Calculated properties

r2SCAN gives N-doped Σ11 (113)[1-10] symmetric tilt grain boundary in fcc Rh (solute at its minimum-energy site, area per solute 0.84 nm²) a distance from the N solute to the nearest Rh atom of 1.91 angstrom, a Bader charge on the N solute atom of -0.87 e and a V_Vor(N solute) of 9.3 Å³.